Computed values

## Cd2AsCl [R-3m, no. 166], at a pressure of 4 GPa
r2SCAN results
electronic DOS in a window of about ±0.2 eV centered on the Fermi energy: 0.176 states/eV per atom
⟨vF⟩: 5.589 10⁵ m/s

## D022 VNi3 [I4/mmm, no. 139], at a pressure of 6 GPa
PBEsol results
electronic DOS in a window of about ±0.2 eV centered on the Fermi energy: 0.640 states/eV per atom
⟨vF⟩: 2.806 10⁵ m/s

## In2B2N3P [Amm2, no. 38]
PBE results
electronic DOS in a window of about ±0.2 eV centered on the Fermi energy: 0.391 states/eV per atom

## TiNb3Ru4 [Cmmm, no. 65], uniaxially strained by +2% along [100]
PBEsol results
electronic DOS in a window of about ±0.2 eV centered on the Fermi energy: 1.033 states/eV per atom

## Ni2Cu3 [C2/m, no. 12], +2.4% (001) biaxial strain, out-of-plane dimension fixed
LDA results
remark: doubtful
electronic DOS in a window of about ±0.2 eV centered on the Fermi energy: 0.817 states/eV per atom

## TaW [Cmmm, no. 65], uniaxially strained by -4.5% along [010]
rSCAN results
electronic DOS in a window of about ±0.2 eV centered on the Fermi energy: 0.699 states/eV per atom
⟨vF⟩: 6.735 10⁵ m/s

## Pb5SiC2 [P3m1, no. 156], +1.5% equibiaxial strain in (0001)
PBEsol results
electronic DOS in a window of about ±0.2 eV centered on the Fermi energy: 0.458 states/eV per atom
ΔE vs. the undeformed cell: 4.501 meV/atom
average in-plane stress (tensile positive): 2.212 GPa

## PdCuSn8 [C222, no. 21]
r2SCAN results
electronic DOS in a window of about ±0.2 eV centered on the Fermi energy: 0.364 states/eV per atom

## Fe3Ni4Hg [Pmmm, no. 47], +0.8% equibiaxial strain in (001)
PBE results
electronic DOS in a window of about ±0.2 eV centered on the Fermi energy: 0.809 states/eV per atom
DOS spin polarization near EF: -56.49 %
highest spin magnetic moment among all atomic sites: 2.807 μB
ΔE vs. the undeformed cell: 0.699 meV/atom
average in-plane stress (tensile positive): 1.294 GPa

## Heusler LiAg2Sn
revTPSS results
electronic DOS in a window of about ±0.2 eV centered on the Fermi energy: 0.226 states/eV per atom
⟨vF⟩: 12.30 10⁵ m/s

## Zr2Ti2VN5 [R-3m], -1.6% biaxial strain in the (0001) plane
PBEsol results
electronic DOS in a window of about ±0.2 eV centered on the Fermi energy: 0.428 states/eV per atom
ΔE vs. the undeformed cell: 8.022 meV/atom
average in-plane stress (tensile positive): -8.154 GPa

## V2O5 [I4/mmm]
PBEsol results
electronic DOS in a window of about ±0.2 eV centered on the Fermi energy: 0.295 states/eV per atom